Computed values

| Compound | Case | Functional | Remark | Result |
|---|---|---|---|---|
| parallel bilayer of GaSe-type AlS on GaS in AbbA BccB stacking | registry given bottom first, anions in caps, strained to a shared lattice constant a | r²SCAN+rVV10 | not checked against measurements | VBM energy at 0.20 of the way from Γ to K, with the vacuum level above the slab set to zero -6.200 eV; layer-projected weight of the valence band maximum (VBM) on layer 1 from the bottom 54 %; layer-projected weight of the valence band maximum (VBM) on layer 2 from the bottom 46 %; CB edge position (M point) vs. top vacuum level -4.064 eV; proportion of the conduction-band-edge state localised in layer 1 from the bottom 6 %; proportion of the conduction-band-edge state localised in layer 2 from the bottom 94 % |
| a bilayer of MoSiGeN4 (N-Si-N-Mo-N-Ge-N from the bottom) in AbBcBbA CaAbAaC stacking | sites lettered from the bottom, anions in capitals | DFT (LDA) | not checked against measurements | VBM relative to the vacuum level above -5.900 eV; E_CBM − E_vac (top side) -5.238 eV |
| AgGaP₂Se₆ monolayer, CuInP₂S₆ structure type | relaxed from a polar initial structure | DFT-r2SCAN | not checked against measurements; it has no polar well | VBM relative to the vacuum level above -5.668 eV; E_CBM − E_vac (top side) -4.398 eV |
| bilayer of BiTeI (Te-Bi-I from the bottom) in AbC AbC stacking | anion positions in capital letters, lowest atomic plane first | optB86b-vdW | not checked against measurements | VBM relative to the vacuum level above -6.017 eV; E_CBM − E_vac (top side) -4.808 eV |
| antiparallel (AP) GaSe-type AlS on PtS₂, stacked AbC AccA from bottom to top | registry given bottom first, anions in caps, strained to a shared lattice constant a | DFT (LDA) | not checked against measurements | VBM relative to the vacuum level above -5.885 eV; E_CBM − E_vac (top side) -4.421 eV |
| a bilayer of PtSSe (S-Pt-Se from the bottom) on PtSSe (Se-Pt-S from the bottom) in AcB CbA stacking | sites lettered from the bottom, anions in capitals | DFT (LDA) | not checked against measurements | VBM relative to the vacuum level above -5.212 eV; E_CBM − E_vac (top side) -4.507 eV |
| monolayer of NbOI₂-structured NbOClBr with its Cl above and its Br below | relaxed from a polar initial structure | DFT (LDA) | not checked against measurements | VBM relative to the vacuum level above -6.207 eV; E_CBM − E_vac (top side) -5.537 eV |
| heterobilayer of SnSSe over GaSe, AbbA BcA stacked, with the SnSSe layer's Se, Sn and S planes in that order going up | registry given bottom first, anions in caps, strained to a shared lattice constant a | optB86b-vdW | not checked against measurements | VBM relative to the vacuum level above -6.268 eV; E_CBM − E_vac (top side) -5.604 eV |
| bilayer heterostructure of H-MoSTe atop MoSe₂ (stacking sequence AbA CaC, Te-Mo-S with Te at the interface) | registry given bottom first, anions in caps, strained to a shared lattice constant a | rev-vdW-DF2 with spin-orbit coupling | not checked against measurements | VBM energy at 0.06 of the way from Γ to K, with the vacuum level above the slab set to zero -6.145 eV; layer-projected weight of the valence band maximum (VBM) on layer 1 from the bottom 2 %; layer-projected weight of the valence band maximum (VBM) on layer 2 from the bottom 98 %; CBM energy at the K point referenced to the top-surface vacuum level -5.395 eV; proportion of the conduction-band-edge state localised in layer 1 from the bottom 100 %; proportion of the conduction-band-edge state localised in layer 2 from the bottom 0.00 % |
| CdCl₂ on ZrSe₂ (antiparallel heterobilayer, AbC AcB stacking) | registry given bottom first, anions in caps, strained to a shared lattice constant a | DFT (LDA) | not checked against measurements | VBM relative to the vacuum level above -5.606 eV; E_CBM − E_vac (top side) -5.310 eV |
| Janus monolayer SnSiSe₂ of SnS type with Si–Se in the top sublayer and Sn–Se in the bottom sublayer | relaxed from a polar initial structure | DFT-r2SCAN | not checked against measurements; another form is lower than the polar one | VBM relative to the vacuum level above -5.597 eV; E_CBM − E_vac (top side) -4.404 eV |
| a 5-layer stack of MoSe2 in AbA BcB AbA CaC AbA stacking | sites lettered from the bottom, anions in capitals | rev-vdW-DF2 | not checked against measurements | VBM relative to the vacuum level above -5.209 eV; E_CBM − E_vac (top side) -4.317 eV |
| an α-In2Se3-type monolayer of Ga2SeTe2 (Te-Ga-Se-Ga-Te from the bottom) | relaxed from a polar start, fourfold metal below and sixfold above | HSE06 on r²SCAN+rVV10 geometries | not checked against measurements; the polar form has no barrier to reversal; another form is lower than the polar one | valence-band maximum (VBM) at Γ vs. vacuum above the slab -5.855 eV; CB edge position (M point) vs. top vacuum level -4.622 eV |
| a bilayer of GaSe-type GaInS2 (S-Ga-In-S from the bottom) on ZrS2 in AbC AbbA stacking | sites lettered from the bottom, anions in capitals, strained to a common lattice | r²SCAN+rVV10 | not checked against measurements | VBM energy at 0.21 of the way from Γ to K, with the vacuum level above the slab set to zero -6.757 eV; layer-projected weight of the valence band maximum (VBM) on layer 1 from the bottom 13 %; layer-projected weight of the valence band maximum (VBM) on layer 2 from the bottom 87 %; CB edge position (M point) vs. top vacuum level -5.678 eV; proportion of the conduction-band-edge state localised in layer 1 from the bottom 99 %; proportion of the conduction-band-edge state localised in layer 2 from the bottom 1 % |
| a bilayer of ZrSSe (S-Zr-Se from the bottom) in AbC BcA stacking | sites lettered from the bottom, anions in capitals | HSE06 on r²SCAN+rVV10 geometries | not checked against measurements | valence-band maximum (VBM) at Γ vs. vacuum above the slab -6.480 eV; layer-projected weight of the valence band maximum (VBM) on layer 1 from the bottom 10 %; layer-projected weight of the valence band maximum (VBM) on layer 2 from the bottom 90 %; CB edge position (M point) vs. top vacuum level -5.181 eV; proportion of the conduction-band-edge state localised in layer 1 from the bottom 66 %; proportion of the conduction-band-edge state localised in layer 2 from the bottom 34 % |
| 6-layer WSe₂ stack with AbA CaC AbA BcB AbA BcB stacking | anion positions in capital letters, lowest atomic plane first | DFT (LDA) | not checked against measurements | VBM relative to the vacuum level above -5.101 eV; E_CBM − E_vac (top side) -4.163 eV |